Formula; Case; Functional; Result
an isolated pair of neutral Be and Sn atoms; lowest electronic state found; scalar-relativistic r²SCAN; "highest occupied orbital energy (0.125 Å apart) -7.88 eV; highest occupied orbital energy (0.15 Å apart) -7.84 eV; highest occupied orbital energy (0.2 Å apart) -6.66 eV; highest occupied orbital energy (0.25 Å apart) -6.18 eV; highest occupied orbital energy (0.3 Å apart) -6.26 eV; highest occupied orbital energy (0.35 Å apart) -6.40 eV"
an isolated pair of neutral Ag and Pt atoms; lowest electronic state found; scalar-relativistic r²SCAN; "highest occupied orbital energy (0.9 Å apart) -5.97 eV; highest occupied orbital energy (1 Å apart) -5.72 eV; highest occupied orbital energy (1.1 Å apart) -5.03 eV; highest occupied orbital energy (1.2 Å apart) -5.09 eV; highest occupied orbital energy (1.3 Å apart) -4.48 eV; highest occupied orbital energy (1.4 Å apart) -4.45 eV"
an isolated pair of neutral In and Os atoms; lowest electronic state found; scalar-relativistic r²SCAN; "highest occupied orbital energy (0.4 Å apart) -4.79 eV; highest occupied orbital energy (0.45 Å apart) -4.94 eV; highest occupied orbital energy (0.5 Å apart) -4.72 eV; highest occupied orbital energy (0.6 Å apart) -6.06 eV; highest occupied orbital energy (0.7 Å apart) -5.97 eV; highest occupied orbital energy (0.8 Å apart) -6.00 eV"
isolated Zn⁰–Ba⁰ atom pair; energetically lowest electronic state obtained; scalar-relativistic r²SCAN; "highest occupied orbital energy (0.7 Å apart) -3.02 eV; highest occupied orbital energy (0.8 Å apart) -3.17 eV; highest occupied orbital energy (0.9 Å apart) -3.20 eV; highest occupied orbital energy (1 Å apart) -3.32 eV; highest occupied orbital energy (1.1 Å apart) -3.42 eV; highest occupied orbital energy (1.2 Å apart) -3.47 eV"
isolated C⁰–Ga⁰ atom pair; energetically lowest electronic state obtained; scalar-relativistic r²SCAN; "highest occupied orbital energy (0.125 Å apart) -2.52 eV; highest occupied orbital energy (0.15 Å apart) -3.51 eV; highest occupied orbital energy (0.2 Å apart) -3.71 eV; highest occupied orbital energy (0.25 Å apart) -3.40 eV; highest occupied orbital energy (0.3 Å apart) -3.18 eV; highest occupied orbital energy (0.35 Å apart) -3.33 eV"
isolated Ca⁰–Te⁰ atom pair; energetically lowest electronic state obtained; scalar-relativistic r²SCAN; "highest occupied orbital energy (1.2 Å apart) -3.41 eV; highest occupied orbital energy (1.3 Å apart) -3.33 eV; highest occupied orbital energy (1.4 Å apart) -2.67 eV; highest occupied orbital energy (1.5 Å apart) -3.64 eV; highest occupied orbital energy (1.6 Å apart) -3.70 eV; highest occupied orbital energy (1.8 Å apart) -3.76 eV"
isolated Li⁰–Nb⁰ atom pair; energetically lowest electronic state obtained; scalar-relativistic r²SCAN; "highest occupied orbital energy (0.1 Å apart) -4.34 eV; highest occupied orbital energy (0.125 Å apart) -4.34 eV; highest occupied orbital energy (0.15 Å apart) -4.36 eV; highest occupied orbital energy (0.2 Å apart) -4.44 eV; highest occupied orbital energy (0.25 Å apart) -4.49 eV; highest occupied orbital energy (0.3 Å apart) -4.24 eV"
isolated Fe⁰–Se⁰ atom pair; energetically lowest electronic state obtained; scalar-relativistic r²SCAN; highest occupied orbital energy (2 Å apart) -4.99 eV
an isolated pair of neutral Zn and La atoms; lowest electronic state found; scalar-relativistic r²SCAN; "highest occupied orbital energy (1.3 Å apart) -3.21 eV; highest occupied orbital energy (1.4 Å apart) -3.18 eV; highest occupied orbital energy (1.5 Å apart) -3.10 eV; highest occupied orbital energy (1.6 Å apart) -2.99 eV; highest occupied orbital energy (1.8 Å apart) -2.75 eV; highest occupied orbital energy (2 Å apart) -3.21 eV"
an isolated pair of neutral Mo and Bi atoms; lowest electronic state found; scalar-relativistic r²SCAN; "highest occupied orbital energy (1.5 Å apart) -3.83 eV; highest occupied orbital energy (1.6 Å apart) -3.37 eV; highest occupied orbital energy (1.8 Å apart) -4.12 eV; highest occupied orbital energy (2 Å apart) -4.70 eV; highest occupied orbital energy (2.2 Å apart) -5.08 eV; highest occupied orbital energy (2.4 Å apart) -5.26 eV"
isolated Sn⁰–Bi⁰ atom pair; energetically lowest electronic state obtained; scalar-relativistic r²SCAN; "highest occupied orbital energy (0.9 Å apart) -2.49 eV; highest occupied orbital energy (1 Å apart) -2.17 eV; highest occupied orbital energy (1.1 Å apart) -2.50 eV; highest occupied orbital energy (1.2 Å apart) -2.99 eV; highest occupied orbital energy (1.3 Å apart) -3.48 eV; highest occupied orbital energy (1.4 Å apart) -3.91 eV"
isolated Zr⁰–Pd⁰ atom pair; energetically lowest electronic state obtained; scalar-relativistic r²SCAN; highest occupied orbital energy (2.2 Å apart) -3.61 eV
isolated Ga⁰–Zr⁰ atom pair; energetically lowest electronic state obtained; scalar-relativistic r²SCAN; "highest occupied orbital energy (0.3 Å apart) -4.06 eV; highest occupied orbital energy (0.35 Å apart) -2.48 eV; highest occupied orbital energy (0.4 Å apart) -2.30 eV; highest occupied orbital energy (0.45 Å apart) -3.24 eV; highest occupied orbital energy (0.5 Å apart) -3.73 eV; highest occupied orbital energy (0.6 Å apart) -3.48 eV"
an isolated pair of neutral Ar and Rh atoms; lowest electronic state found; scalar-relativistic r²SCAN; "highest occupied orbital energy (0.6 Å apart) -3.74 eV; highest occupied orbital energy (0.7 Å apart) -4.20 eV; highest occupied orbital energy (0.8 Å apart) -5.09 eV; highest occupied orbital energy (0.9 Å apart) -5.49 eV; highest occupied orbital energy (1 Å apart) -5.80 eV; highest occupied orbital energy (1.1 Å apart) -5.38 eV"
isolated Sb⁰–Pt⁰ atom pair; energetically lowest electronic state obtained; scalar-relativistic r²SCAN; "highest occupied orbital energy (0.4 Å apart) -2.94 eV; highest occupied orbital energy (0.45 Å apart) -5.88 eV; highest occupied orbital energy (0.5 Å apart) -6.72 eV; highest occupied orbital energy (0.6 Å apart) -2.49 eV; highest occupied orbital energy (0.7 Å apart) -3.19 eV; highest occupied orbital energy (0.8 Å apart) -4.09 eV"
isolated Be⁰–In⁰ atom pair; energetically lowest electronic state obtained; scalar-relativistic r²SCAN; "highest occupied orbital energy (0.125 Å apart) -6.35 eV; highest occupied orbital energy (0.15 Å apart) -6.32 eV; highest occupied orbital energy (0.2 Å apart) -5.63 eV; highest occupied orbital energy (0.25 Å apart) -4.88 eV; highest occupied orbital energy (0.3 Å apart) -4.88 eV; highest occupied orbital energy (0.35 Å apart) -5.00 eV"
isolated Ni⁰–Os⁰ atom pair; energetically lowest electronic state obtained; scalar-relativistic r²SCAN; "highest occupied orbital energy (0.8 Å apart) -4.90 eV; highest occupied orbital energy (0.9 Å apart) -4.81 eV; highest occupied orbital energy (1 Å apart) -4.68 eV; highest occupied orbital energy (1.1 Å apart) -4.51 eV; highest occupied orbital energy (1.2 Å apart) -4.34 eV; highest occupied orbital energy (1.3 Å apart) -4.20 eV"
isolated N⁰–Sn⁰ atom pair; energetically lowest electronic state obtained; scalar-relativistic r²SCAN; "highest occupied orbital energy (1 Å apart) -2.33 eV; highest occupied orbital energy (1.1 Å apart) -3.42 eV; highest occupied orbital energy (1.2 Å apart) -4.57 eV; highest occupied orbital energy (1.3 Å apart) -5.49 eV; highest occupied orbital energy (1.4 Å apart) -6.15 eV; highest occupied orbital energy (1.5 Å apart) -6.61 eV"
an isolated pair of neutral H and Ne atoms; lowest electronic state found; scalar-relativistic r²SCAN; "highest occupied orbital energy (0.05 Å apart) -3.04 eV; highest occupied orbital energy (0.07 Å apart) -3.01 eV; highest occupied orbital energy (0.1 Å apart) -2.99 eV; highest occupied orbital energy (0.125 Å apart) -2.98 eV; highest occupied orbital energy (0.15 Å apart) -2.98 eV; highest occupied orbital energy (0.2 Å apart) -2.99 eV"
isolated N⁰–Ru⁰ atom pair; energetically lowest electronic state obtained; scalar-relativistic r²SCAN; "highest occupied orbital energy (0.45 Å apart) -3.17 eV; highest occupied orbital energy (0.5 Å apart) -3.14 eV; highest occupied orbital energy (0.6 Å apart) -3.05 eV; highest occupied orbital energy (0.7 Å apart) -3.19 eV; highest occupied orbital energy (0.8 Å apart) -3.32 eV; highest occupied orbital energy (0.9 Å apart) -3.51 eV"
isolated Nb⁰–Cd⁰ atom pair; energetically lowest electronic state obtained; scalar-relativistic r²SCAN; "highest occupied orbital energy (2.2 Å apart) -3.53 eV; highest occupied orbital energy (2.4 Å apart) -3.49 eV; highest occupied orbital energy (2.6 Å apart) -3.52 eV; highest occupied orbital energy (2.8 Å apart) -3.84 eV"
isolated S⁰–Cu⁰ atom pair; energetically lowest electronic state obtained; scalar-relativistic r²SCAN; "highest occupied orbital energy (0.2 Å apart) -4.10 eV; highest occupied orbital energy (0.25 Å apart) -3.86 eV; highest occupied orbital energy (0.3 Å apart) -3.37 eV; highest occupied orbital energy (0.35 Å apart) -2.31 eV; highest occupied orbital energy (0.4 Å apart) -2.09 eV; highest occupied orbital energy (0.45 Å apart) -1.96 eV"
isolated Co⁰–Cd⁰ atom pair; energetically lowest electronic state obtained; scalar-relativistic r²SCAN; "highest occupied orbital energy (0.3 Å apart) -5.99 eV; highest occupied orbital energy (0.35 Å apart) -2.01 eV; highest occupied orbital energy (0.4 Å apart) -5.72 eV; highest occupied orbital energy (0.45 Å apart) -4.96 eV; highest occupied orbital energy (0.5 Å apart) -5.61 eV; highest occupied orbital energy (0.6 Å apart) -5.16 eV"
isolated C⁰–As⁰ atom pair; energetically lowest electronic state obtained; scalar-relativistic r²SCAN; "highest occupied orbital energy (0.4 Å apart) -2.16 eV; highest occupied orbital energy (0.45 Å apart) -2.18 eV; highest occupied orbital energy (0.5 Å apart) -2.19 eV; highest occupied orbital energy (0.6 Å apart) -2.10 eV; highest occupied orbital energy (0.7 Å apart) -2.06 eV; highest occupied orbital energy (0.8 Å apart) -2.55 eV"